Cs2 F5 Zn1 in P4/mmm
functional: PBEsol
remark: without LO-TO splitting
highest zone-center phonon frequency: 455 cm⁻¹

C2 Ca1 N2 Se2 in C2/c, +3.6% [010] uniaxial strain
functional: PET-OMat-S (machine-learned potential)
remark: without LO-TO splitting
highest zone-center phonon frequency: 2056 cm⁻¹

Cd2 Hg1 Se1 Te2 in Cm, shear strain of +2.25% between the [001] and [010] directions
functional: Stillinger-Weber (force field)
remark: without LO-TO splitting
highest zone-center phonon frequency: 233 cm⁻¹

MgScPdIn in F-43m
functional: PET-MAD-S 1.6 (machine-learned potential)
remark: without LO-TO splitting
highest zone-center phonon frequency: 242 cm⁻¹